DFT results

Within PBEsol, the (110) Co3PdNi2 surface in #123 (5.3 Å film) is found to have a net spin moment of 1.2 μ_B/atom.

Within LDA, BaGa4O7 in #31 is found to have an average high-frequency dielectric constant of 3.529 and a long-wavelength refractive index n∞ averaged over polarisation directions of 1.879.

Within MACE-MPA-0 (machine-learned potential), VRuIrGa in #216 is found to have a VRH shear modulus G of 78.39 GPa, an E_Hill of 212.3 GPa, a second-order elastic constant C11 of 287.1 GPa, a second-order elastic constant C12 of 220.8 GPa, a second-order elastic constant C44 of 137.8 GPa and a Poisson's ratio (Voigt–Reuss–Hill average) of 0.354.

Within HSE06, Zr2ZnAl in #38 is found to have a computed Eg of 0.0 eV.

Within HSE06, a (010)-oriented slab of VRh5 (about 11 Å thick) is found to have a computed Eg of 0.0 eV.

Within r²SCAN+rVV10, TaSiTe in P4/nmm is found to have a D(E) averaged from about 0.2 eV below to about 0.2 eV above EF of 0.392 states/eV per atom.

Within r²SCAN, IrSnSe in P21/c is found to have a computed largest spacing between adjacent energy levels near the Fermi level of 0.556 eV and a computed energy gap between occupied and unoccupied states of 0.556 eV.

A neutral As interstitial in Sr2PdNi3As4 in P-4m2 (30-atom cell, from the pure elements) was studied in r²SCAN, where its defect formation energy equals 1.8 eV.